ordered In₀.₅Ga₀.₅YN₂ (space group No. 160)
functional: DFT-PBEsol
cell volume per atom: 16 Å³/atom